First-principles data

r2SCAN meta-GGA predicts that orthorhombic ordered CdSe₀.₂₅Te₀.₇₅ (space group Pmm2, orthorhombic) (remark: without LO-TO splitting) has a top optical phonon of 173 cm⁻¹.
DFT (PBEsol) gives tetragonal Na₂KAsO₄ (space group I4̄2m, tetragonal) a lowest optical phonon at the zone centre (negative if imaginary) of 108.7 cm⁻¹, a mean electronic relative permittivity of 2.618, a mean lattice thermal conductivity at 300 K of 1.881 W/(m K), a lattice thermal conductivity across the c axis at 300 K of 2.189 W/(m K), a lattice thermal conductivity along the c axis at 300 K of 1.266 W/(m K) and a mean lattice thermal conductivity at 300 K with a single isotope of each element of 1.882 W/(m K).
DFT (PBEsol) gives coesite (silicon(IV) oxide) (space group C2/c, monoclinic) ((010)-plane biaxial strain: +0.5%) a lowest optical phonon at the zone centre (negative if imaginary) of 73.55 cm⁻¹, a mean electronic relative permittivity of 2.675 and a long-wavelength refractive index (mean over directions) of 1.635. As measured, unstrained SiO2 (coesite, C2/c) has a refractive index of 1.596 (single value). As measured, unstrained SiO2 (phase not stated) has an electronic permittivity of 2.3 (from n squared).
PET-OMat-S (machine-learned potential) predicts that monoclinic ordered Sc₀.₄In₀.₂Al₀.₄N (space group C2/m, monoclinic) ((001)-plane biaxial strain: +1%) has an energy relative to the unstrained cell of 2.477 meV/atom and a mean in-plane stress, positive in tension of 3.642 GPa.
DFT-LDA predicts that hexagonal Pb₂CGe (space group P6₃mc, hexagonal) has a density of states within about 0.2 eV of the Fermi level of 0.234 states/eV per atom.
MACE-MPA-0+D3(BJ) (machine-learned potential) gives monoclinic ordered YHf₀.₅Zr₀.₅NO₂ (space group C2, monoclinic) (remark: without LO-TO splitting) a top optical phonon of 812 cm⁻¹.
r2SCAN+D3(BJ) predicts that monoclinic Ga₂Se₅ (space group C2/m, monoclinic) has a hole mass (harmonic mean over directions) of 0.732 m_e.
BEEF-vdW predicts that orthorhombic CuIrTi (space group Cmcm, orthorhombic) has an energy of formation of -0.50 eV per atom.
HSE06 hybrid DFT gives rhombohedral SnCu₂Ca (space group R3̄m, rhombohedral) (remark: doubtful) a mean Fermi velocity of 9.560 10⁵ m/s.
SCAN+rVV10 gives tetragonal BiSeO (space group I4/mmm, tetragonal) a mean electron mass of 0.27 electron masses.
DFT (PBEsol) predicts that rhombohedral AlNiPdBa (space group R3m, rhombohedral) has a bulk modulus of 58 GPa.
PBEsol+D4 gives rhombohedral AlKSbH (space group R3m, rhombohedral) an elastic Debye temperature of 263.3 K.
DFT (PBEsol) predicts that monoclinic InAlSSe₂ (space group Cc, monoclinic) has a transverse speed of sound in a polycrystal of 1.934 km/s and an elastic Debye temperature of 216.9 K.
sX-LDA gives rhombohedral RhNiF₆ (space group R3̄, rhombohedral) ((0001)-plane biaxial strain: +2.4%) a largest spin moment on one atom of 1.849 μB.
PET-MAD-S 1.6 (machine-learned potential) gives monoclinic Tl₂YLaTe₂S₂ (space group P2/m, monoclinic) a bulk modulus of 32 GPa.
DFT-LDA predicts that tetragonal ordered GaP₀.₂₅As₀.₅Sb₀.₂₅ (space group P4̄m2, tetragonal) (remark: without LO-TO splitting) has a top optical phonon of 346 cm⁻¹.